Compound  Space group  Case  Functional  Result  lab value
O3-NaScO2  -  spin polarisation off  r2SCAN  volumetric mass density 3.56 g/cm³; cohesive energy per atom 5.81 eV per atom  -
SiO2  Immm  -  PBE  theoretical band gap 5.21 eV  SiO2 (phase not stated): band gap = 9.0 eV (indirect)